Calculated properties

N₂ on the (101̄5) surface of ruthenium by rev-vdW-DF2 (remark: this method missed its lab check on binding energies) → ΔG of adsorption at 200 °C and a pressure of 10 Pa, harmonic adsorbate model 0.16 eV, ΔG of adsorption at 300 °C and a pressure of 10 Pa, harmonic adsorbate model 0.41 eV, ΔG of adsorption at 400 °C and a pressure of 10 Pa, harmonic adsorbate model 0.66 eV
amorphous InGaZnO4 (cooled at 3 K/ps), Zn atom (bonded to 4 O; 3.22 Å from the defect) at an O vacancy (charge 0; the missing O was bonded to 2 In and 1 Ga; nearest metals Ga at 1.5 Å, In at 1.8 Å, In at 2.4 Å, Zn at 3.2 Å and Zn at 3.2 Å) by HSE06 on r²SCAN geometries (remark: such values missed their lab check; a learned potential made the glass) → C_Q (e²qQ/h) of ⁶⁷Zn 15.6 MHz
OH-terminated amorphous SiO₂ (4.1 OH nm⁻²), O atom (in Cl2MoO; bonded to Mo) of the adsorbed product of the step O-H* + O-MoOCl3* → (O)2MoOCl2* + HCl (earlier: MoOCl4 binds at O-H and loses Cl as HCl), surface coverage 0.69 nm⁻² by r²SCAN ΔSCF on r²SCAN+rVV10 geometries (remark: not checked against measurements; one small patch, and a learned potential made the glass; the surface is metastable, as it has a lower form; the product may have lower forms) → ΔBE(O 1s) vs. O bonded to Mo in MoOCl₄(g) -1.00 eV, initial-state term of ΔEB(O 1s) relative to O attached to Mo in MoOCl₄ gas -0.40 eV, O 1s final-state shift (screening part only) vs. Mo-bonded O in MoOCl₄(g) -0.60 eV
amorphous HfO₂ surface with an OH density of 6.7 nm⁻², reaction O-H* + MoO2Cl2 → O-MoO2Cl* + HCl at a full inhibitor layer of aniline (bound by aniline + OH* → C6H6N* + H2O; 4.2 per nm²), cell footprint 1.19 nm², gas pressure set to 10 Pa by transition-state theory on rev-vdW-DF2//r²SCAN+rVV10 (remark: not checked against measurements; an unconfirmed saddle; one patch of a glass that a learned potential made; with estimated vibrations) → log10 of the net turnover frequency in s⁻¹ at 250 °C, neglecting competing reactions -4.9, log10 of the net turnover frequency in s⁻¹ at 400 °C, neglecting competing reactions -4.2, log10 of the net turnover frequency in s⁻¹ at 550 °C, neglecting competing reactions -3.8
Mo(NH₃)(CO)* → Mo(CO)* + NH₃* on the Mo/N-terminated β-Mo₂N(001) surface by harmonic transition-state theory on optB88-vdW//rev-vdW-DF2 (remark: the same calculation in rev-vdW-DF2 missed its lab check on barriers) → decadic logarithm of the forward rate coefficient in s⁻¹ at 200 °C 1.4, decadic logarithm of the forward rate coefficient in s⁻¹ at 300 °C 3.3, decadic logarithm of the forward rate coefficient in s⁻¹ at 400 °C 4.7
single K atom on freestanding 1T-HfS₂ monolayer with one S vacancy in the top S layer by rev-vdW-DF2 on r²SCAN+rVV10 geometries (remark: the same calculation in r2SCAN+rVV10 missed its lab check) → relative energy of the permeation transition state (reference: isolated atom) 1.90 eV, transition-state energy of through-layer migration, adatom on the pristine layer as reference 4.55 eV
C40 NbGe₂, r²SCAN geometry by LAK + Boltzmann transport with a constant mean free path (remark: the same calculation in r2SCAN missed its lab check) → apparent carrier concentration from the magnitude of the mean Hall coefficient at 295 K 2.70 ×10²² cm⁻³, Hall mobility at 295 K normalized to a 1 nm mean free path 1.26 cm² V⁻¹ s⁻¹
MoOCl4 adsorbed on Mo(110) precovered with 10.7 Si per nm², 1.12 nm² cell by optB88-vdW//rev-vdW-DF2 (remark: the same calculation in rev-vdW-DF2 missed its lab check on clean surfaces; the surface itself rearranges; an adsorbed state may be short-lived; it may split as it lands; a ligand has nearly left the adsorbed molecule) → adsorption energy E_ads (negative = bound) -2.66 eV, adsorption energy penalty vs. the clean surface (positive = weaker binding) 3.32 eV